Calculated properties

Compound	Space group	Case	Functional	Result
Se4 Sn1 W1	P-6m2	with the lattice vectors of WSnS4	rev-vdW-DF2	average nearest-neighbor distance 2.613 angstrom; average Se-site bond length (3 nearest neighbors) 2.613 angstrom
ordered Ge0.375Si0.625	Amm2	+1% (100) biaxial strain	GFN1-xTB (tight binding)	E_strain 2.157 meV per atom; average in-plane stress (σ_xx + σ_yy)/2 (tensile > 0) 1.495 GPa
N8 Si3 Zr3	Pm	-	MACE-MPA-0 (machine-learned potential)	heat of formation -1.10 eV/atom
In4 N5 Y1	I4/m	-	PBE	elastic Debye temperature θ_D 480.8 K